Calculated properties

We ran rev-vdW-DF2 on the reaction Cu(hfac)2* → Cu(CF3C(O)CC(CF3)O)(hfac)* + H* on Al-terminated θ-CuAl2(001) precovered with 3.8 CH3 per nm² (1.83 nm² cell, hfac: hexafluoroacetylacetonate) (remark: the surface itself rearranges; the search may have missed a lower arrangement of the layer) and found that its breaking C-H bond distance at the TS is 1.65 angstrom, its imaginary frequency of the transition state (magnitude, rigid slab) is 1166 cm^-1 and its ΔE_ZPE‡ for the forward reaction is -0.21 eV.
When the elementary step C2H5* + * → C2H4* + H* on Mo(111) is calculated with rev-vdW-DF2, the breaking C-H bond distance at the TS is 1.57 angstrom, the imaginary frequency of the transition state (magnitude, rigid slab) is 893 cm^-1, the net Bader charge of the adsorbate at the transition state is -0.62 e and the ΔE_ZPE‡ for the forward reaction is -0.11 eV.
When the reaction dmbd* → CH3C(CH)C(CH2)CH3* + H* on Ru(10-11) (dmbd: 2,3-dimethylbutadiene) is calculated with rev-vdW-DF2, the breaking C-H bond distance at the TS is 1.57 angstrom, the imaginary frequency of the transition state (magnitude, rigid slab) is 917 cm^-1, the net Bader charge of the adsorbate at the transition state is -0.65 e and the ΔE_ZPE‡ for the forward reaction is -0.20 eV.
When the elementary step CH2CH* + * → CH2C* + H* on Mo3Si(110) with Si termination is calculated with rev-vdW-DF2, the breaking C-H bond distance at the TS is 1.73 angstrom, the imaginary frequency of the transition state (magnitude, rigid slab) is 692 cm^-1, the net Bader charge of the adsorbate at the transition state is -1.29 e and the ΔE_ZPE‡ for the forward reaction is -0.16 eV.
When the elementary step CH3COH* + * → CH2COH* + H* on Rh(111) is calculated with rev-vdW-DF2, the breaking C-H bond distance at the TS is 1.53 angstrom, the imaginary frequency of the transition state (magnitude, rigid slab) is 853 cm^-1, the net Bader charge of the adsorbate at the transition state is -0.05 e and the ΔE_ZPE‡ for the forward reaction is -0.15 eV.
When the elementary step HCHO* + * → HCO* + H* on W(110) is calculated with rev-vdW-DF2, the breaking C-H bond distance at the TS is 1.61 angstrom, the imaginary frequency of the transition state (magnitude, rigid slab) is 936 cm^-1, the net Bader charge of the adsorbate at the transition state is -1.23 e and the ΔE_ZPE‡ for the forward reaction is -0.12 eV.
We ran rev-vdW-DF2 on the surface reaction cyclo[CCHCH2CHCHCHCHCH](ads) → cyclo[CCCH2CHCHCHCHCH](ads) + H(ads) on IrSi(011) (Si termination, b < a < c setting) and found that its breaking C-H bond distance at the TS is 1.50 angstrom, its imaginary frequency of the transition state (magnitude, rigid slab) is 840 cm^-1, its net Bader charge of the adsorbate at the transition state is -1.24 e and its ΔE_ZPE‡ for the forward reaction is -0.14 eV.
When C–H bond cleavage in chemisorbed CH, leaving C and H adatoms on Pt(111) is calculated with rev-vdW-DF2, the breaking C-H bond distance at the TS is 1.54 angstrom, the imaginary frequency of the transition state (magnitude, rigid slab) is 922 cm^-1, the net Bader charge of the adsorbate at the transition state is -0.18 e and the ΔE_ZPE‡ for the forward reaction is -0.13 eV.
We ran rev-vdW-DF2 on CH3CHCH(a) → CH3CCH(a) + H(a) on the Si-terminated (112) face of the tetragonal polymorph of MoSi2 (remark: the surface itself rearranges; the saddle is mainly another motion than the bond's breaking) and found that its breaking C-H bond distance at the TS is 1.15 angstrom, its imaginary frequency of the transition state (magnitude, rigid slab) is 137 cm^-1, its net Bader charge of the adsorbate at the transition state is -1.53 e and its ΔE_ZPE‡ for the forward reaction is -0.04 eV.
We ran rev-vdW-DF2 on the reaction C2H2* + O* → CHC* + OH* on Ir(111) and found that its breaking C-H bond distance at the TS is 1.41 angstrom, its H-O bond length in the transition state (forming bond) is 1.24 angstrom, its imaginary frequency of the transition state (magnitude, rigid slab) is 1527 cm^-1, its net Bader charge of the adsorbate at the transition state is -0.89 e and its ΔE_ZPE‡ for the forward reaction is -0.15 eV.
We ran rev-vdW-DF2 on the reaction CH3CH* → CH2CH* + H* on Sc/Si-terminated ScSi(010) (axes c < a < b) and found that its breaking C-H bond distance at the TS is 1.75 angstrom, its imaginary frequency of the transition state (magnitude, rigid slab) is 737 cm^-1, its net Bader charge of the adsorbate at the transition state is -1.19 e and its ΔE_ZPE‡ for the forward reaction is -0.12 eV.
When CH3CHNCH3* dissociation to CH3CNCH3* + H* on the RhAl(110) surface exposing both Al and Rh is calculated with rev-vdW-DF2, the breaking C-H bond distance at the TS is 1.50 angstrom, the imaginary frequency of the transition state (magnitude, rigid slab) is 664 cm^-1, the net Bader charge of the adsorbate at the transition state is -0.61 e and the ΔE_ZPE‡ for the forward reaction is -0.13 eV.